Computed values

Calculations on D019 Ni<sub>3</sub>Sn with PBEsol+SOC yield a T<sub>c</sub> (μ* = 0.10) of 0.00 K and a T<sub>c</sub> (μ* = 0.16) of 0.00 K.
Calculations on Sc2RuSi2 (C2/m) with r²SCAN yield a T<sub>c</sub> (μ* = 0.10) of 1.2 K and a T<sub>c</sub> (μ* = 0.16) of 0.20 K.
With r²SCAN, we obtain for NiPdP (P-62m) a T<sub>c</sub> (μ* = 0.10) of 2.9 K and a T<sub>c</sub> (μ* = 0.16) of 1.2 K.
Calculations on TaTe<sub>3</sub> (Cmcm) with PBEsol+SOC yield a T<sub>c</sub> (μ* = 0.10) of 0.43 K and a T<sub>c</sub> (μ* = 0.16) of 0.00 K.
With r²SCAN, we obtain for Nb<sub>7</sub>B<sub>4</sub>C<sub>4</sub> (Immm) a T<sub>c</sub> (μ* = 0.10) of 1.2 K and a T<sub>c</sub> (μ* = 0.16) of 0.18 K.
With PBEsol+SOC, we obtain for LaAu<sub>3</sub>In<sub>4</sub> (P4/mmm) a T<sub>c</sub> (μ* = 0.10) of 0.82 K and a T<sub>c</sub> (μ* = 0.16) of 0.24 K.
Calculations on Ca<sub>5</sub>Pd<sub>2</sub> (C2/c) with r²SCAN yield a T<sub>c</sub> (μ* = 0.10) of 0.00 K and a T<sub>c</sub> (μ* = 0.16) of 0.00 K.
With r²SCAN, we obtain for ThSi2-type BaGe<sub>2</sub> a T<sub>c</sub> (μ* = 0.10) of 6.1 K and a T<sub>c</sub> (μ* = 0.16) of 3.8 K.
With r²SCAN, we obtain for Sc<sub>4</sub>As<sub>3</sub>S (Cmmm) a T<sub>c</sub> (μ* = 0.10) of 0.00 K and a T<sub>c</sub> (μ* = 0.16) of 0.00 K.
With r²SCAN, we obtain for PdAsSe (P2<sub>1</sub>3) a T<sub>c</sub> (μ* = 0.10) of 1.9 K and a T<sub>c</sub> (μ* = 0.16) of 0.54 K.
With r²SCAN, we obtain for A15 Mo<sub>3</sub>Si (Pm-3n) a T<sub>c</sub> (μ* = 0.10) of 1.6 K and a T<sub>c</sub> (μ* = 0.16) of 0.29 K.
With PBEsol+SOC, we obtain for Ag<sub>3</sub>Sn (Imm2) a T<sub>c</sub> (μ* = 0.10) of 0.00 K and a T<sub>c</sub> (μ* = 0.16) of 0.00 K.
Calculations on Sc3Ir2PdSn3 (P-62m) with PBEsol+SOC yield a T<sub>c</sub> (μ* = 0.10) of 0.00 K and a T<sub>c</sub> (μ* = 0.16) of 0.00 K.
Calculations on ScZrAl<sub>4</sub> (F-43m) with r²SCAN yield a T<sub>c</sub> (μ* = 0.10) of 0.00 K and a T<sub>c</sub> (μ* = 0.16) of 0.00 K.
With r²SCAN, we obtain for Ta<sub>4</sub>NbW (P4/mmm) a T<sub>c</sub> (μ* = 0.10) of 6.8 K and a T<sub>c</sub> (μ* = 0.16) of 3.9 K.
With r²SCAN, we obtain for PtAuAl4 (P4/mmm) a T<sub>c</sub> (μ* = 0.10) of 0.61 K and a T<sub>c</sub> (μ* = 0.16) of 0.00 K.
With PBEsol+SOC, we obtain for Ta<sub>2</sub>Co (I4/mcm) a T<sub>c</sub> (μ* = 0.10) of 1.6 K and a T<sub>c</sub> (μ* = 0.16) of 0.42 K.
Calculations on MoAlB MAB phase (Cmcm) with r²SCAN yield a T<sub>c</sub> (μ* = 0.10) of 0.00 K and a T<sub>c</sub> (μ* = 0.16) of 0.00 K.
Calculations on YPdAuSi<sub>2</sub> (I-4m2) with r²SCAN yield a T<sub>c</sub> (μ* = 0.10) of 0.20 K and a T<sub>c</sub> (μ* = 0.16) of 0.00 K.
With PBEsol+SOC, we obtain for tetradymite-type Hf<sub>2</sub>PTe<sub>2</sub> (R-3m) a T<sub>c</sub> (μ* = 0.10) of 0.34 K and a T<sub>c</sub> (μ* = 0.16) of 0.00 K.
With PBEsol+SOC, we obtain for LuAgSn (P-62m) a T<sub>c</sub> (μ* = 0.10) of 0.00 K and a T<sub>c</sub> (μ* = 0.16) of 0.00 K.
Calculations on MgZrBi (P4/nmm) with PBEsol+SOC yield a T<sub>c</sub> (μ* = 0.10) of 0.00 K and a T<sub>c</sub> (μ* = 0.16) of 0.00 K.
With r²SCAN, we obtain for Pd2In3 (P-3m1) a T<sub>c</sub> (μ* = 0.10) of 0.00 K and a T<sub>c</sub> (μ* = 0.16) of 0.00 K.
Calculations on WC-type RuB with r²SCAN yield a T<sub>c</sub> (μ* = 0.10) of 0.00 K and a T<sub>c</sub> (μ* = 0.16) of 0.00 K.